First-principles data

We ran ωB97M-V//r2SCAN+rVV10 on the reaction Hf* + 4 F* + 3 Si(CH3)3(OCH3)(g) → Hf vacancy + HfF(OCH3)3(g) + 3 SiF(CH3)3(g) at a top Hf atom (originally bonded to 6 F) on (1̄11) HfF₄ (cell area 1.78 nm²) (remark: r2SCAN+rVV10 missed its lab check on which materials etch) and found that its ΔE_rxn per atom removed (overall reaction) is 2.64 eV. When a Pt-for-Ti substitution (Pt(Ti)) in rhombohedral BaTiO₃ (chemical potentials referenced to the elemental phases) is calculated with HSE (remark: a hybrid suits this metal reservoir poorly; not checked against measurements), the defect formation energy of the +4 charge state for EF at the valence band edge is 6.16 eV, the defect formation energy of the +2 charge state for EF at the valence band edge is 6.94 eV, the defect formation energy of the +1 charge state for EF at the valence band edge is 7.66 eV, the defect formation energy of the -1 charge state for EF at the valence band edge is 11.43 eV and the defect formation energy of the -2 charge state for EF at the valence band edge is 14.54 eV. We ran rev-vdW-DF2//r2SCAN+rVV10 on the etch step (*Cl)2(*PH)GaCl → the surface without it + GaCl3(g) (GaCl3 leaving; once the site has reacted with 3 HCl) on bare GaP(110) (1.25 nm² cell) (remark: not checked against measurements) and found that its ΔE to the separated products is 1.60 eV. We ran r2SCAN+rVV10 on MeOH adsorbed on α-quartz SiO2(0001) with 9.7 F per nm² (intact molecule, surface coverage 0.70 nm^-2) (remark: not checked against measurements) and found that its adsorption energy, negative when adsorption is favourable is -0.48 eV.